HSE predicts that Lu2CuRuO6 (P21/c, monoclinic) has a volume of 11 Å³/atom. HSE predicts that chalcopyrite magnesium silicon nitride has a volume of 11 Å³/atom. r2SCAN+U predicts that RbPdCrF6 (Amm2, orthorhombic) has a volume of 16 Å³/atom. r²SCAN gives Ga2(BO3)F3 (R32, rhombohedral) a volume of 9 Å³/atom.